Calculated properties

1. amorphous SiO2 with 4.1 OH per nm², band of the Si-O stretch of O bonded to Hf and Si (one mode per cell) at the reacting site after the step O-H* + O-Hf(OMe)3* → (O)2Hf(OMe)2* + MeOH (earlier: Hf(OMe)4 monomer binds at O-H and loses OMe as MeOH), 1.5 nm² cell: r2SCAN+rVV10 (remark: one small patch, and a learned potential made the glass; the product may have lower forms) avg. bond length (stretching bonds) 1.592 Å, Cartesian force constant of the bonded pair projected onto the bond axis 29.6 eV/Å²